Formula & Space group & Case & Method & Remark & Result \\
\hline
Sc2IrPt & Cmmm & neutral Ir vacancy, 32-atom cell, from the pure elements & PET-OMAD-S (machine-learned potential) & - & defect formation energy 1.75 eV \\
(101) Fe$_{2}$PtPdNi$_{2}$ surface & No. 123 & 7.7 Å thick film & HSE12s & doubtful: it includes the strain energy of another functional's geometry & surface formation energy 1.73 J m⁻² \\
ordered WS$_{1.5}$Te$_{0.5}$ & - & $\mathrm{Bi_{W}}$ (next to 5 S and 1 Te) in a sheet, site fraction 1/12 & DFT (r2SCAN) & - & total spin moment m$_{s}$ of the cell 1 μB; max. atomic spin moment m$_{s}$ 0.246 μB \\
Rh$_{2}$Ir$_{3}$Pt$_{3}$ & No. 21 & - & DFT (r2SCAN) & - & mean Ir–neighbor distance (12 nearest neighbors) 2.732 Å \\